Calculated properties

When Mg replacing B (Mg_B) in hexagonal boron nitride (at the measured lattice, charge 0, spin 1/2, about C1 symmetry, nucleus: B with 3 N at 1.42 to 1.45 Å, 1.42 Å from the atom with the most spin) is calculated with HSE, the quadrupole coupling eQVzz/h of ¹¹B is 3.68 MHz, the field-gradient asymmetry η is 0.18, the net spin on the atom (in its Voronoi cell) is 0.002 electrons, the net s spin on the atom (in its PAW sphere) is -0.003 electrons and the net p spin on the atom (in its PAW sphere) is -0.004 electrons.